Br₆CsRbSn₂ (space group P4/mmm) was studied in PET-OMat-S (machine-learned potential), where its volume equals 40.8 Å³ per atom. Al₄InSb₅ (space group R3m) was studied in MACE-MPA-0 (machine-learned potential), where its Hill-averaged shear modulus GH equals 22.80 GPa, its VRH-averaged elastic modulus E equals 59.20 GPa, its elastic stiffness coefficient c11 equals 83.77 GPa, its elastic stiffness coefficient c12 equals 33.24 GPa, its elastic stiffness coefficient c13 equals 28.80 GPa and its elastic stiffness coefficient c33 equals 91.44 GPa. Ge₈Si₇Sn (space group P4̄m2) (under 2 GPa) was studied in DFT-PBE, where its calculated band gap equals 0.30 eV. Within MACE-MPA-0 (machine-learned potential), CSiO4 (space group C2221) is found to have a Hill-averaged shear modulus GH of 61.81 GPa, a VRH-averaged elastic modulus E of 134.0 GPa and a highest Γ-point phonon frequency of the simulation cell of 1184 cm^-1. Within PW91, F₅Li₃Na₂ (space group I4/mmm) (under biaxial strain of -1.5% in the (001) plane) is found to have a conduction-band effective mass of 0.81 m0. anatase-type O₂Sn was studied in PET-OMAD-S (machine-learned potential), where its ΔE (vs. P6222 phase) equals -413.7 meV/atom. Within DFT-PBEsol, C₂GaScZn (space group P4̄m2) is found to have a lowest optical phonon frequency at Γ (imaginary shown as negative) of -58.05 cm^-1. Within GFN1-xTB (tight binding), h-BN (space group P6₃/mmc) (uniaxially strained by +2% along [11̄00]) is found to have a conduction-band effective mass of 0.72 m0. Within PBE+D3(BJ), MoS₂Se₂Ta (space group P6̄m2) (under biaxial strain of +1.2% in the (0001) plane) (remark: without LO-TO splitting) is found to have a highest Γ-point phonon frequency of 387 cm^-1. Within DFT (LDA), AlGaNP (space group P3m1) (under biaxial strain of -1% in the (0001) plane) is found to have a ΔE vs. the undeformed cell of 2.363 meV/atom and a mean in-plane stress σ∥ (positive = tensile) of -2.662 GPa. Ge3SiO8 (space group C2/m) (-1.6% uniaxial strain along [100]) was studied in rigid-ion Morse (force field), where its ΔE vs. the undeformed cell equals 2.563 meV/atom and its σ (uniaxial, tension positive) equals -5.646 GPa. Within PET-OMAD-S (machine-learned potential), NbTiN (space group Pmn21) is found to have a lowest optical phonon frequency at Γ (imaginary shown as negative) of 128.7 cm^-1.